Simulation summary

With r2SCAN molecular dynamics, we obtain for the recoil ejection of SiH2 from the surface of Si(100)-(2×1), with one H on each dimer atom, then modified (added HCl: 0.8 per nm²) (kick along the outward normal to the group SiH2 as a whole, which has 2 Si-Si bonds to the surface and whose Si lies 1.78 Å below the highest atom, 1.18 nm² cell at 0 K, one trajectory after a recoil of 6.438 eV) a force pulling the SiH2 fragment back toward the surface at 8.47 fs of 3.00 eV/Å, a force pulling the SiH2 fragment back toward the surface at 18.21 fs of 3.57 eV/Å, a force pulling the SiH2 fragment back toward the surface at 29.14 fs of 3.25 eV/Å, a force pulling the SiH2 fragment back toward the surface at 47.27 fs of 2.44 eV/Å, a force pulling the SiH2 fragment back toward the surface at 87.03 fs of 0.54 eV/Å and a force pulling the SiH2 fragment back toward the surface at 157.49 fs of -0.03 eV/Å.